DFT results

monoclinic Mg₄CdHgS₆ in P2/m by DFT-HSE06 -> electron effective mass 0.29 m_e
tetragonal CuScTe₂ in I-42d by DFT-r2SCAN -> electron effective mass 1.43 m_e